Computed values

Calculations on Nb4C3N [Pm-3m] with SevenNet-0 (machine-learned potential) yield a formation energy of -0.65 eV per atom. Calculations on HfZr3CN3 [Amm2, No. 38] with r2SCAN yield a volume of 12.2 Å³ per atom. Calculations on NaSrLaTeO6 [F-43m, No. 216] with PBE (remark: without LO-TO splitting) yield a highest zone-center phonon frequency of 750 cm⁻¹. With PBE+D3, we obtain for AlPb [C2/m, No. 12] a density of states within about 0.2 eV of the Fermi level of 0.439 states/eV per atom and a mean Fermi velocity of 11.19 10⁵ m/s. With HSEsol, we obtain for TiSn2S5Se [P3m1, No. 156] (+1.5% uniaxial strain along [0001]) (remark: doubtful: the step to a band edge, which was taken from another method's bands, may not hold here) a calculated smallest direct gap of 0.885 eV. Calculations on Al3As2Sb [I-4m2, No. 119] with AM05 yield a formation energy of -0.26 eV per atom. Calculations on Cu2ZnSiO4 [P-3m1, No. 164] with rigid-ion Morse (force field) yield a lowest optical phonon at the zone centre (negative if imaginary) of -167.4 cm⁻¹. Calculations on MnSe [Pmc21, No. 26] (-3% uniaxial strain along [100]) with PBE yield a largest spin moment on one atom of 4.410 μB. Calculations on CoNiGeSi [P21, No. 4] (+1% biaxial strain in the (001) plane) with PBE yield a density of states within about 0.2 eV of the Fermi level of 0.492 states/eV per atom, an energy relative to the unstrained cell of 1.653 meV/atom and a mean in-plane stress, positive in tension of 2.193 GPa. Calculations on PbCaTiSnO6 [F-43m, No. 216] (on the lattice of PbCaHfSnO6) with PBEsol yield a mean distance to the nearest neighbour of 2.172 Å and a mean distance from the Ti site to its 6 nearest neighbours of 1.983 Å. With LDA, we obtain for SnZrSe4 [P-3m1, No. 164] (on the lattice of SnGeSe4) a calculated band gap of 0.00 eV. Calculations on LiZnNbO4 [P4322, No. 95] (on the lattice of LiMnNbO4) with PBE0 yield a calculated band gap of 6.41 eV. Calculations on PtSTe [P3m1] with r²SCAN+rVV10 yield a density of states within about 0.2 eV of the Fermi level of 0.351 states/eV per atom. With MACE-MPA-0 (machine-learned potential), we obtain for ordered Sr0.5Ca0.5PbSe3 [I-42m, No. 121] a formation energy of -0.83 eV per atom. Calculations on ordered In0.75Al0.25P [Cm, No. 8] (-0.8% uniaxial strain along [001]) with PBE yield an energy relative to the unstrained cell of 0.530 meV/atom and a uniaxial stress, positive in tension of -0.740 GPa. Calculations on In3Cu5O4 [C2/m, No. 12] with PBE yield a volume of 17.6 Å³ per atom. Calculations on Mo3CrN4 [P2/m] with PBE yield a volume of 9.6 Å³ per atom. With r²SCAN+rVV10, we obtain for Ba2Bi2Te5 [P-3m1] (on the lattice of Pb2Bi2Te5) a calculated band gap of 0.00 eV. Calculations on RbGaF4 [I-4m2] (on the lattice of CsGaF4) with HSE06@PBE yield a calculated smallest direct gap of 7.563 eV. With LDA, we obtain for PbMgSeTe [P3m1] a hole mass (harmonic mean over directions) of 0.496 m_e. Calculations on SbFeO3 [P4mm] with vdW-DF-cx (remark: doubtful: it includes the strain energy of another functional's geometry) yield a formation energy of -1.31 eV per atom. Calculations on PtSeTe [P3m1] with optB88-vdW yield a bulk modulus of 48 GPa. With PET-OMat-S (machine-learned potential), we obtain for PdPtTe2Se2 [P2/m] a formation energy of -0.34 eV per atom. With HSE06, we obtain for ordered Sr0.5Ca0.5TiO3 [I-42m, No. 121] a calculated band gap of 3.80 eV.